Mn4AsBr5 (space group P1)
functional: r²SCAN+U
maximum on-site magnetic moment: 4.47 μB
spontaneous magnetization: 0.00 T
magnetic energy difference ΔE = E_other − EFM (lowest-energy other order): -11 meV per magnetic atom